Simulation summary

DD-PBE0 on HSE06 geometries gives a N–H defect pair (N_{O}–H_{i}) in bixbyite indium oxide (charge +1, spin 1/2, about C1 symmetry, nucleus: In with 5 O at 2.14 to 2.32 Å and 1 N at 2.15 Å, 2.15 Å from the atom with the most spin) (remark: this charge is never the stable one; the sign means little, as η is near 1) a quadrupole coupling eQVzz/h of ¹¹⁵In of -220 MHz.

r2SCAN on HSE06 geometries gives a Sn–O defect pair (Sn_{Ga}–O_{i}) in monoclinic InGaZnO4 (IGZO) (space group P2/m) (Ga and Zn ordered in rows, charge 0, spin 1/2, about C1 symmetry, nucleus: In with 7 O at 2.17 to 2.38 Å, 2.38 Å from the atom with the most spin) (remark: this charge is never the stable one) a quadrupole coupling eQVzz/h of ¹¹⁵In of 177 MHz and a net spin on the atom (in its Voronoi cell) of -0.004 electrons.